MnCl2 (R-3m): theory against experiment

Density. Calculations give 2.61 g/cm³ with PBE. Measurements give 2.9 g/cm³ (scacchite), 2.988 g/cm³ (scacchite, 298 K, X-ray diffraction) and 2.977 g/cm³ (scacchite, 298 K, specific gravity).

Cohesive energy. Calculations give 3.37 eV/atom with PBE. In the lab it is 3.5 eV per atom (heats of formation).

Formation energy. Calculations give -1.112 eV/atom with PBE. Measurements give -481 kJ/mol, or -1.66 eV/atom (formation enthalpy, trigonal, 298 K), -481.3 kJ/mol, or -1.663 eV/atom (formation enthalpy, hexagonal), -115.2 kcal/mol, or -1.665 eV/atom (formation enthalpy, CdCl2 type, 298 K) and -466.9 kJ/mol, or -1.613 eV/atom (formation enthalpy, 298 K).